C32H28Co3N6O10 [P-1, #2] by r2SCAN+rVV10 -> number of electrons in occupied 2p states per N atom 3.3, centroid of the occupied N 2p PDOS (E_VBM = 0) -6.09 eV, number of electrons in occupied 1s states per H atom 0.6, centroid of the occupied H 1s PDOS (E_VBM = 0) -7.09 eV, number of electrons in occupied 3d states per Co atom 7.2, centroid of the occupied Co 3d PDOS (E_VBM = 0) -2.15 eV
C2H12FFeN6O8S2 [C2/c, #15] by r2SCAN+rVV10 -> m_h* along c 5.3 m0, hole effective mass along the b axis 24 m0, hole effective mass perpendicular to the bc plane 35 m0
Y2Mn3Al [R-3m] by r²SCAN -> number of electrons in occupied 4d states per Y atom 2.3, Y 4d-band center vs. E_F (occupied states) -1.59 eV, number of electrons in occupied 3d states per Mn atom 5.5, Mn 3d-band center vs. E_F (occupied states) -3.28 eV, number of electrons in occupied 3p states per Al atom 2.8, Al 3p-band center vs. E_F (occupied states) -2.39 eV
BaCaMgAl [F-43m] by r²SCAN -> plasma energy 3.80 eV, Fermi-surface rms average of v_F 4.79 ×10⁵ m/s, resistivity–mean free path product (ρλ) 17.5 ×10⁻¹⁶ Ω m²